cubic CrNb (Pm-3m), (110) face, 8.7 Å thin film by LDA -> DOS near EF (about ±0.2 eV) 1.141 states/eV per atom
ScRh3 (Pm-3m), (311) surface, 7.0 Å film by GGA-PBEsol -> DOS near EF (about ±0.2 eV) 1.159 states/eV per atom
tetragonal Ir4Mn (I4/m) by rev-vdW-DF2 (remark: not the ground state) -> DOS near EF (about ±0.2 eV) 1.028 states/eV per atom, spin polarisation in the vicinity of the Fermi level 22.66 %, maximum local spin moment 2.697 Bohr magnetons
orthorhombic IrTaSi (Pnma), (001) face, 14.5 Å thin film by r²SCAN -> DOS near EF (about ±0.2 eV) 0.562 states/eV per atom
monoclinic NiIrSe4 (C2/m) by HSEsol -> DOS near EF (about ±0.2 eV) 0.267 states/eV per atom
tetragonal CuThAsO (P4/nmm), (100) face, 5.9 Å thin film by GGA-PBEsol -> DOS near EF (about ±0.2 eV) 0.352 states/eV per atom
L12 Al3Yb, (311) face, 7.6 Å thin film by GGA-PBEsol -> DOS near EF (about ±0.2 eV) 0.842 states/eV per atom
monoclinic Mo2TaSe6 (Cm), free-standing 2D crystal, 2L by HSE06+D3(BJ) -> DOS near EF (about ±0.2 eV) 0.324 states/eV per atom
MnNiSn (F-43m) by LDA -> DOS near EF (about ±0.2 eV) 0.677 states/eV per atom, Fermi velocity averaged over the Fermi surface 4.613 10⁵ m/s, spin polarisation in the vicinity of the Fermi level -11.77 %, maximum local spin moment 3.751 Bohr magnetons
tetragonal MnCrV4 (P4/mmm) by LDA -> DOS near EF (about ±0.2 eV) 0.845 states/eV per atom
trigonal TaCs2Br6 (P-3m1), (0001) face, 6.3 Å thin film by MS0 -> DOS near EF (about ±0.2 eV) 1.331 states/eV per atom
monoclinic InCu2Si (P21/m) by GGA-PBEsol -> DOS near EF (about ±0.2 eV) 0.283 states/eV per atom
tetragonal CuTiHf (P4/nmm), (001) face, 10.6 Å thin film by PBEsol+SOC -> DOS near EF (about ±0.2 eV) 1.361 states/eV per atom
Pd2CuAl3 (P4/mmm) by r²SCAN -> DOS near EF (about ±0.2 eV) 0.262 states/eV per atom
triclinic La6CN2 (P-1) by r²SCAN -> DOS near EF (about ±0.2 eV) 0.823 states/eV per atom
hexagonal CuUGe (P-6m2), (11-20) face, 10.2 Å thin film by optPBE-vdW -> DOS near EF (about ±0.2 eV) 2.074 states/eV per atom, spin polarisation in the vicinity of the Fermi level 68.98 %, maximum local spin moment 2.429 Bohr magnetons